DFT results

Ba$_{3}$In$_{2}$O$_{6}$ [I4/mmm, #139] | r2SCAN | thermal pressure at 300 K (a): 3.7 MPa/K | thermal pressure at 300 K (b): 3.7 MPa/K | thermal pressure at 300 K (c): 4.2 MPa/K
yttrium oxyfluoride [Pnma, #62] | r2SCAN | thermal pressure at 300 K (a): 3.4 MPa/K | thermal pressure at 300 K (b): 4.3 MPa/K | thermal pressure at 300 K (c): 2.6 MPa/K